Computed values

InAl4N5 (Cmc21) by r²SCAN → modulus of elasticity in shear 114 GPa, elastic modulus 285 GPa